{"formula": "Hf3N2", "sg": "#167", "case": "partner: GaN(10-10), face: (0 1 2)", "xc": "r²SCAN+rVV10", "r2SCAN+rVV10 work of adhesion to GaN(10−10) [J/m²]": 3.37, "ratio of work of adhesion to work of cohesion for the interface with GaN(10−10) (DFT, r2SCAN+rVV10)": 0.69, "interfacial energy with GaN(10−10) (r2SCAN+rVV10) [J/m²]": 1.16}
{"formula": "VCr2C2", "sg": "#63", "case": "partner: GaN(10-10)", "xc": "r²SCAN+rVV10", "r2SCAN+rVV10 work of adhesion to GaN(10−10) [J/m²]": 2.35, "ratio of work of adhesion to work of cohesion for the interface with GaN(10−10) (DFT, r2SCAN+rVV10)": 0.42}
{"formula": "Ni3InSn", "sg": "R-3m", "case": "partner: GaN(10-10)", "xc": "r²SCAN+rVV10", "r2SCAN+rVV10 work of adhesion to GaN(10−10) [J/m²]": 2.00}
{"formula": "V3N2", "sg": "R-3c", "case": "partner: GaN(10-10), face: (1 0 1)", "xc": "r²SCAN+rVV10", "r2SCAN+rVV10 work of adhesion to GaN(10−10) [J/m²]": 2.30, "ratio of work of adhesion to work of cohesion for the interface with GaN(10−10) (DFT, r2SCAN+rVV10)": 0.39, "interfacial energy with GaN(10−10) (r2SCAN+rVV10) [J/m²]": 2.71}